Formula	Symmetry	Method	Theoretical direct band gap [eV]
GeF₂	P2₁2₁2₁	r²SCAN	4.82
Cu₂Ga₃Se₄Br₃	Pm	HSE	1.84
CsSb(PO₄)₂	R3̄	HSE	5.39
K₂AuNbO₄	Amm2	HSE	3.15